trigonal SrCaNI (space group P-3m1), -1.5% biaxial strain in the (0001) plane, other dimensions held
functional: r2SCAN+SOC
energy difference ΔE with respect to the unstrained lattice: 4.851 meV atom⁻¹
average in-plane normal stress (+ tensile, − compressive): -2.155 GPa

SrCdBiF (space group P4/nmm), +1% uniaxial strain along [110]
functional: DFT-r2SCAN
energy difference ΔE with respect to the unstrained lattice: 0.309 meV atom⁻¹
stress along the uniaxial loading direction (positive for tension): 0.401 GPa

tetragonal Pb4SSe2Te (space group P4/mmm), +1% biaxial strain in the (001) plane, other dimensions held
functional: DFT-r2SCAN
energy difference ΔE with respect to the unstrained lattice: 2.481 meV atom⁻¹
average in-plane normal stress (+ tensile, − compressive): 1.276 GPa

half-Heusler ZrCoBi, -2% uniaxial strain along [110]
functional: DFT-r2SCAN
energy difference ΔE with respect to the unstrained lattice: 4.090 meV atom⁻¹
stress along the uniaxial loading direction (positive for tension): -3.330 GPa

alpha-molybdenum ditelluride, -0.5% uniaxial strain along [0001]
functional: r2SCAN+rVV10
energy difference ΔE with respect to the unstrained lattice: 0.125 meV atom⁻¹
stress along the uniaxial loading direction (positive for tension): -0.216 GPa

rhombohedral magnesium cyanamide (space group R-3m), +0.5% uniaxial strain along [0001]
functional: DFT (LDA)
energy difference ΔE with respect to the unstrained lattice: 0.263 meV atom⁻¹
stress along the uniaxial loading direction (positive for tension): 1.887 GPa

trirutile magnesium tantalate, -0.8% uniaxial strain along [110]
functional: DFT-PBEsol
energy difference ΔE with respect to the unstrained lattice: 0.823 meV atom⁻¹
stress along the uniaxial loading direction (positive for tension): -2.906 GPa

MgHgZn2Se4 (space group P-4m2), -4.5% biaxial strain in the (001) plane
functional: PET-OMat-S (machine-learned potential)
energy difference ΔE with respect to the unstrained lattice: 20.01 meV atom⁻¹
average in-plane normal stress (+ tensile, − compressive): -2.809 GPa